| Crystal | Space group | Case | Theory | Result |
|---|---|---|---|---|
| h-BN | P63/mmc | -1% biaxial strain in the (0001) plane | DFT-LDA | strain energy 6.627 meV/atom; average in-plane stress (tensile positive) -12.07 GPa |
| HfSSe | P-3m1 | - | GW (G₀W₀@PBE) | theoretical Eg^dir 2.407 eV |
| Gd6Cd22Al | Fm-3m | - | PBE+U | length of lattice vector a 14.05 Å |
| BiInS3 | R3c | - | PET-OMAD-S (machine-learned potential) | incompressibility 60 GPa |